| Crystal | Case | Method | Remark | Result |
|---|---|---|---|---|
| an O vacancy near the interface of HfO2/SiO2 on Si(001) | 2.7 Å into the amorphous HfO2 from interface 2, the first interface of SiO2 with HfO2, at a site bonded to 3 Hf | HSE06 hybrid DFT | one site in one model; this method missed its lab check | thermodynamic transition level ε(+1/0) relative to the Si valence band maximum 0.77 eV; thermodynamic transition level (+1/0), energy below the conduction band minimum of Si 0.36 eV; E_t − E_v (+1/0), a-SiO2 4.27 eV; (+1/0) charge transition level below the CBM of amorphous SiO2 3.20 eV; E_t − E_v (+1/0), a-HfO2 3.96 eV; (+1/0) charge transition level below the CBM of amorphous HfO2 1.59 eV |
| V_O near the SiO2/Si(001) interface, model 3 | within a-SiO2, 2.7 Å beyond interface 1, first shell of 2 Si | TASK | one site in one model; one charge is only metastable; the same calculation in HSE06 missed its lab check | thermodynamic transition level ε(+1/0) relative to the Si valence band maximum -3.76 eV |